Task: estimate the RPBE//rev-vdW-DF2 result for the reaction SiH3CH3* → CH3* + SiH3* on Si-terminated PtSi(011) (axes b < a < c) precovered with 3.8 CH3 per nm² (supercell area of 1.58 nm²).
Answer: reverse activation barrier from the separately adsorbed products 2.75 eV and apparent activation energy relative to the gas-phase reactant 1.85 eV

Q: What does r2SCAN+rVV10//rev-vdW-DF2 give for the reaction HCOOH* → HCOO* + H* on Mo(110) precovered with 4.5 N(CH3)2 per nm² (1.12 nm² cell) (remark: the same calculation in rev-vdW-DF2 missed its lab check on clean surfaces' barriers; the layer rearranges into a higher form than its reference, and a lower one may exist; an adsorbed state may be short-lived; the barrier may be too high, as the path starts above the reactants' lowest state)?
A: The reverse activation barrier from the separately adsorbed products is 1.91 eV.